Computed values

crystal	space group	system	theory	remark	result
α-cristobalite SiO2(101) with 4.9 single silanols per nm²	-	O atom (in C6H16HfN2O; bonded to Hf; accepting 2 H bonds from O) of the adsorbed product of the step O-Hf(NEtMe)3* + O → O-HfO(NEtMe)2* + NEtMe (earlier: Hf(NEtMe)4 binds at O-H and loses NEtMe as HNEtMe), coverage 0.61 per nm²	r2SCAN+rVV10	the product may have lower forms	bond length O-Hf 1.87 Å; shortest hydrogen-bond length from H to its acceptor (accepted from O) 1.39 Å; height above the adsorbate-free surface's top heavy atom 1.3 Å
β-Si3N4	P63/m	Hf on Si's site next to P on Si's site, charge -1, atom: N with 1 P at 1.62 Å, 1 Si at 1.69 Å and 1 Hf at 2.04 Å, 1.6 Å from the defect	HSE06 ΔSCF on r2SCAN geometries	such values missed their lab check	core-level N 1s binding-energy shift (relative to the same site in the perfect crystal) -0.69 eV; core-level N 1s binding-energy shift (relative to the mean over N's sites in the perfect crystal) -1.00 eV
W(001)/Pca2_1-Hf0.5Zr0.5O2(001)/W(001) junction in short circuit	-	8 cation planes thick, ordered alloy, bcc W strained to fit the film, abrupt single-domain model, polarization counted from cubic fluorite	LDA on r2SCAN+rVV10 geometries	not checked against measurements; the electrode is strained by up to 5.2%	out-of-plane electric field in the film (negative if it opposes the polarization) 1.7 MV/cm
monoclinic HfO2	-	substitutional S impurity at the O site adjacent to a substitutional Sr impurity at the Hf site (SO–SrHf), charge +1, spin 1/2, on the O site with 3 Hf at a mean 2.08 Å, about C1 symmetry, nucleus: Hf with 6 O at 2.02 to 2.21 Å and 1 S at 2.49 Å, 2.49 Å from the atom with the most spin	PBEsol on HSE06 geometries	this charge is never the stable one	net spin on the atom (in its Voronoi cell) 0.006 electrons
nitrogen on the oxygen site near the interface of SiO2 on polar-face GaN	-	2.0 Å into the amorphous SiO2 from interface 2, the N face, (000-1), of GaN against SiO2, at a site bonded to 1 Ga + 1 Si	HSE	one site in one model; this method missed its lab check	isotropic N-14 hyperfine coupling of the atom with the most spin (charge state +2) 45.2 MHz
one adsorbed tin atom on a dimerized Si(100)-(2×1) surface whose dimer atoms each carry a single hydrogen atom	-	-	r2SCAN+rVV10	-	distance to the nearest H atom (at the easiest hop's saddle) 2.06 Å; height above the clean surface's outermost atom (at the easiest hop's saddle) 1.09 Å; Bader charge (at the easiest hop's saddle) 0.26 e; magnitude of its Hirshfeld spin moment (at the easiest hop's saddle) 1.10 μB
Zn_6 cluster on the clean wurtzite ZnO(10-10) surface	-	lowest form found, unreacted with the surface	HSE06+D3(BJ)//r2SCAN+rVV10	the same calculation in r2SCAN+rVV10 missed its lab check; a larger cell may hold a lower, longer shape	binding energy per atom against isolated adatoms (positive if bound) 0.09 eV; binding energy per atom against free atoms (positive if bound) 1.01 eV; energy to split into adsorbed clusters of 4 and 2 atoms 0.62 eV
W	Im-3m	ordered alloy with Ru on 1 of 16 W sites, neutral W15Ru cell of symmetry Pm-3m, in tension along [100], other stresses relaxed	r²SCAN	-	transverse strain (perpendicular to the load and to [010], at 1% tensile strain) -0.3 %; transverse strain (perpendicular to the load and to [010], at 2.5% tensile strain) -0.7 %; transverse strain (perpendicular to the load and to [010], at 5% tensile strain) -1.4 %; transverse strain (perpendicular to the load and to [010], at 7.5% tensile strain) -2.1 %; transverse strain (perpendicular to the load and to [010], at 10% tensile strain) -2.9 %; transverse strain (perpendicular to the load and to [010], at 12.5% tensile strain) -3.7 %
InGaZnO4	-	oxygen recoil atom, layered, Ga/Zn-ordered structure, axes b < a < c, bonded to 3 In and 1 Zn, 182-atom cell at 0 K, kicked about 3° off [100], 60° from pointing at a bonded neighbour, on a line that passes 0.9 Å from the In atom 3.9 Å ahead, one trajectory after a recoil of 14.3 eV	r2SCAN molecular dynamics	may depend on the k-points and the cell's size	potential energy over the perfect crystal's (at 28.7 fs) 9.87 eV; potential energy over the perfect crystal's (at 42.06 fs) 10.11 eV; potential energy over the perfect crystal's (at 61.83 fs) 10.20 eV; potential energy over the perfect crystal's (at 95.12 fs) 10.48 eV; potential energy over the perfect crystal's (at 140.12 fs) 10.00 eV; potential energy over the perfect crystal's (at 207.62 fs) 9.85 eV
Re diffusion along the Σ11 (113)[1-10] symmetric tilt grain boundary in fcc Ir	-	-	r²SCAN	this method missed its lab check	migration barrier of the pair of substitutional Re and a vacancy on Ir sites (along [1-10]) 1.62 eV; migration barrier of the pair of substitutional Re and a vacancy on Ir sites (along [33-2]) 3.16 eV
Ni(111)/wz-Al0.75Y0.25N(0001)/Ni(111) heterostructure under short-circuit conditions	-	8 cation planes thick, ordered alloy with zigzag chains of the rarer cation, fcc Ni strained to fit the film, abrupt single-domain model, at the interface that the polarization points away from	r2SCAN+rVV10	not checked against measurements	areal density of contacts from the film's N to the electrode's Ni 21.5 per nm²; shortest length of contacts from the film's N to the electrode's Ni 2.02 Å; mean length of contacts from the film's N to the electrode's Ni 2.09 Å; areal density of contacts from the film's Al to the electrode's Ni 13.4 per nm²; shortest length of contacts from the film's Al to the electrode's Ni 2.52 Å; mean length of contacts from the film's Al to the electrode's Ni 2.63 Å
a single Mn adatom at a B step (with a triangular microfacet) of Pt(111)	-	-	transition-state theory on r2SCAN+rVV10 with PBEsol's prefactor	this method missed its lab check on barriers; the slab's magnetism may be an artefact; the prefactor is assumed, and may be tenfold off	rate per path of descending the step by exchange (25 °C) 130 s⁻¹; rate per path of descending the step by exchange (100 °C) 16000 s⁻¹; rate per path of descending the step by exchange (250 °C) 3.5e+06 s⁻¹; rate per path of descending the step by exchange (400 °C) 7.2e+07 s⁻¹
a parallel bilayer of H-WTe2 in AbA BcB stacking	-	sites lettered from the bottom, anions in capitals	rev-vdW-DF2	not checked against measurements	valence band maximum relative to the vacuum above -4.908 eV; conduction band minimum relative to the vacuum above -3.836 eV
HfSiO4	I41/amd	P on Si's site next to interstitial H, charge -1, spin 1/2, about C1 symmetry, nucleus: Si with 4 O at 1.63 to 1.64 Å, 3.32 Å from the atom with the most spin	r2SCAN on HSE06 geometries	this charge is never the stable one	net spin on the atom (in its Voronoi cell) 0.018 electrons
amorphous gallium zinc oxide with an atomic Ga:Zn ratio of 1:1	-	Zn atom (neighbours O at 1.88, 1.95, 2.03 and 2.10 Å; nearest metal Zn at 2.88 Å), defect-free, quenched sample 8	LAK ΔSCF on r2SCAN geometries	not checked against measurements; a learned potential made the glass	core-level Zn 2p binding-energy shift (relative to its element's mean in the defect-free film) -0.04 eV
hydroxyl-covered monoclinic ZrO2(-111) with a bridging OH density of 4.5 × 10¹⁴ cm⁻²	-	Cl atom (in C10H10ClHf; bonded to Hf; accepting an H bond from O) of reacted HfCp2Cl2 (split into C10H10ClHf (on O) and Cl (on Zr)), coverage 0.75 per nm²	PBEsol ΔSCF on r2SCAN+rVV10 geometries	not checked against measurements; other products may be lower	core-level Cl 2p3/2 binding-energy shift (relative to Cl bonded to Hf in gaseous HfCp2Cl2) -0.51 eV
5-layer stack of H-MoTe2 in AbA BcB CaC BcB CaC stacking	-	sites lettered from the bottom, anions in capitals	r2SCAN+rVV10	-	spacing between the facing atomic planes of layers 1 and 2 (from the bottom) 3.563 Å; spacing between the facing atomic planes of layers 2 and 3 (from the bottom) 3.556 Å; spacing between the facing atomic planes of layers 3 and 4 (from the bottom) 3.560 Å; spacing between the facing atomic planes of layers 4 and 5 (from the bottom) 3.568 Å
an S vacancy near the interface of amorphous SiO2 on monolayer MoS2	-	1.5 Å into the monolayer MoS2 from interface 1, at a site bonded to 3 Mo	HSE06+D3(BJ)	one site in one model; this method missed its lab check	isotropic Mo-95 hyperfine coupling of the atom with the most spin (charge state -2) 35.4 MHz
gaseous AsF2Br	-	name: bromodifluoroarsine	binary-encounter-Bethe (BEB) theory on Hartree-Fock orbitals with an ωB97M-V threshold	this method missed its lab check	peak total electron-impact ionization cross section 8.29 Å²
F at the Σ13 (431)[-111] symmetric tilt grain boundary in fcc Cu	-	substituting for Cu, 3.07 solute atoms per nm²	r2SCAN + Landauer transport	this method missed its lab check on pure metals' clean boundaries; may not be converged	specific resistance added to the clean boundary's 0.319 fΩ m²; specific resistance 0.461 fΩ m²; mean electron reflection probability 34.8 %; Landauer conductance per area 0.7543 ×10¹⁵ S/m²
wurtzite AlN	P63mc	Hf on Al's site next to Hf on Al's site, charge -1, spin 1/2, about Cs symmetry, nucleus: Al with 4 N at 1.86 to 1.90 Å, 3.14 Å from the atom with the most spin, mean of 2 alike	PBEsol on HSE06 geometries	the isotropic part lacks core polarization	isotropic ²⁷Al hyperfine coupling a 11.0 MHz; axial ²⁷Al hyperfine coupling b (A∥ = a + 2b) 0.20 MHz
the gas-phase dissociative electron attachment e⁻ + SiMe2(OtBu) → SiMe(OtBu)⁻ + CH3	-	-	CCSD(T)//ωB97X-D3(BJ)	not checked against measurements	thermochemical threshold energy at 0 K 2.09 eV
slab of Ge(111) whose top-layer atoms are each capped with one H	-	etch step (*Ge)3GeH + NF2(g) → (*Ge)3Ge• + NHF2(g) (NF2• taking H), 1.25 nm² cell	HSE06-D3(BJ)//r2SCAN+rVV10	its k-points omit Γ, so the gap may be too wide	lowest unoccupied level of the slab (after the step, with any gaseous product gone, relative to vacuum) -3.98 eV
F diffusion into the Al-terminated θ-CuAl2(001) surface	-	1.4 F atoms/nm², from its most stable site up to 2.15 Å deep to that 2.15 to 5 Å deep	RPBE + harmonic transition-state theory on rescaled rev-vdW-DF2 geometries and vibrations	not checked against measurements	log10 of the rate constant in s⁻¹ (200 °C) 8.0; log10 of the rate constant in s⁻¹ (300 °C) 8.9; log10 of the rate constant in s⁻¹ (400 °C) 9.5